crystal; system; method; remark; result
amorphous SiO2 with 4.1 OH per nm²; "tetrakis(tert-butoxo)hafnium adsorbed on a full inhibitor layer of trimethoxy(propyl)silane (bound by Si(nPr)(OMe)3 + H* → SiC5H13O2* + CH4O; 2.8 per nm²), 1.45 nm² cell"; transition-state theory on rev-vdW-DF2//r²SCAN+rVV10; "not checked against measurements; one patch of a glass that a learned potential made; the slab has a lower form; with estimated vibrations"; log10 of the molecular desorption rate constant in s⁻¹ at 150 °C 12.8
chlorinated monoclinic HfO2(-111) surface with 2.3 terminal and 6.9 bridging Cl atoms per nm²; (dimethylamino)trimethylsilane adsorbed, slab cell with a surface area of 1.31 nm²; transition-state theory on HSE06-D3(BJ)//r²SCAN+rVV10; "not checked against measurements; includes the strain of a crowded layer"; "log10 of the molecular desorption rate constant in s⁻¹ at 150 °C 11.0; log10 of the molecular desorption rate constant in s⁻¹ at 250 °C 12.2; log10 of the molecular desorption rate constant in s⁻¹ at 350 °C 13.0"
clean molybdenum (110) surface; "MoO2Cl2 adsorbed on a full inhibitor layer of 1-hexyne (bound by BuCCH → C6H9* + ½ H2; 5.9 per nm²), less one molecule per cell,, slab cell with a surface area of 1.54 nm²"; transition-state theory on rev-vdW-DF2//r²SCAN+rVV10; "not checked against measurements; it binds more strongly between the inhibitors; with estimated vibrations"; log10 of the molecular desorption rate constant in s⁻¹ at 250 °C 12.9
m-ZrO2(-111) hydroxylated with 4.5 bridging OH nm⁻²; "bis(ethylcyclopentadienyl)ruthenium adsorbed on a full inhibitor layer of bis(dimethylamino)dimethylsilane (bound by SiMe2(NMe2)2 + H* → SiC4H12N* + C2H7N; 2.3 per nm²), slab cell with a surface area of 1.33 nm²"; transition-state theory on optB88-vdW//r²SCAN+rVV10; "not checked against measurements; the reference layer relaxed to a lower form; with estimated vibrations"; "log10 of the molecular desorption rate constant in s⁻¹ at 150 °C 10.2; log10 of the molecular desorption rate constant in s⁻¹ at 250 °C 11.8; log10 of the molecular desorption rate constant in s⁻¹ at 350 °C 12.8"
bare Ru(0001); "tetrakis(ethylmethylamido)hafnium adsorbed on a full inhibitor layer of acetic acid (bound by AcOH → C2H3O2* + ½ H2; 7.6 per nm²), less one molecule per cell,, 1.57 nm² cell"; transition-state theory on r²SCAN+rVV10; "not checked against measurements; with estimated vibrations"; log10 of the molecular desorption rate constant in s⁻¹ at 150 °C 12.9
a-Al2O3 slab with 7.2 surface OH per nm²; "tricarbonyl(trimethylenemethane)ruthenium adsorbed on a full inhibitor layer of acetylacetone (enol) (bound by Hacac + OH* → C5H7O2* + H2O; 3.6 per nm²), slab cell with a surface area of 1.11 nm²"; transition-state theory on rev-vdW-DF2//r²SCAN+rVV10; "not checked against measurements; one patch of a glass that a learned potential made; the slab has a lower form; with estimated vibrations"; log10 of the molecular desorption rate constant in s⁻¹ at 150 °C 12.9
bare W(110); "dichlorobis(cyclopentadienyl)hafnium adsorbed on a full inhibitor layer of acetic acid (bound by AcOH → C2H3O2* + ½ H2; 7.4 per nm²), less one molecule per cell,, 1.48 nm² cell"; transition-state theory on optB88-vdW//r²SCAN+rVV10; "not checked against measurements; with estimated vibrations"; log10 of the molecular desorption rate constant in s⁻¹ at 150 °C 12.3
amorphous Si3N4 surface with 4.3 NH2 nm⁻² and 4.3 NH nm⁻²; "tricarbonyl(trimethylenemethane)ruthenium adsorbed on a full inhibitor layer of acetic acid (bound by AcOH + NH2* → C2H3O2* + NH3; 4.3 per nm²), slab cell with a surface area of 1.16 nm²"; transition-state theory on rev-vdW-DF2//r²SCAN+rVV10; "not checked against measurements; one patch of a glass that a learned potential made; the slab has a lower form; with estimated vibrations"; log10 of the molecular desorption rate constant in s⁻¹ at 150 °C 12.2
H-passivated Si(100)-2×1 with each dimer atom bonded to one H; Si3H8 adsorbed, slab cell with a surface area of 1.18 nm²; transition-state theory on rev-vdW-DF2//r²SCAN+rVV10; not checked against measurements; log10 of the molecular desorption rate constant in s⁻¹ at 150 °C 12.8
H/Si0.5Ge0.5(100)-(2×1) (two H per dimer, one on each atom); butanethiol adsorbed, slab cell with a surface area of 1.22 nm²; transition-state theory on HSE06-D3(BJ)//r²SCAN+rVV10; "not checked against measurements; one random arrangement of the alloy"; "log10 of the molecular desorption rate constant in s⁻¹ at 150 °C 12.0; log10 of the molecular desorption rate constant in s⁻¹ at 250 °C 12.9"
TiN(111), with a full layer of O in the places of the next N, and H on one O in three; inhibitor layer of butylphosphonic acid (bound by BuPO3H2 → BuPO3H2*), 1.62 nm² cell, 0.6 molecules per nm²; transition-state theory on optB88-vdW//r²SCAN+rVV10; r2SCAN+rVV10 missed its lab check on layers' densities and losses; "log10 of the molecular desorption rate constant in s⁻¹ at 150 °C 0.4; log10 of the molecular desorption rate constant in s⁻¹ at 250 °C 4.1; log10 of the molecular desorption rate constant in s⁻¹ at 350 °C 6.6; log10 of the molecular desorption rate constant in s⁻¹ at 450 °C 8.4"
AlN(0001) surface terminated by NH2 on three quarters of the top Al and by NH3 on the remaining quarter; butanal adsorbed, slab cell with a surface area of 1.00 nm²; transition-state theory on rev-vdW-DF2//r²SCAN+rVV10; "not checked against measurements; a lower, reacted state exists; the polar slab has an unscreened field"; log10 of the molecular desorption rate constant in s⁻¹ at 150 °C 12.6